Crystal	Symmetry	Case	Theory	Average DOS within approximately ±0.4 eV of the Fermi level [states/eV per atom]
BaZnGe$_3$	I4mm, #107	-	DFT-PBEsol	0.319
ordered TiTa$_{0.25}$Nb$_{0.75}$C$_2$	C2/m, #12	neutral Ti-site vacancy (site 1 of 2), 48-site supercell	r2SCAN-L	0.278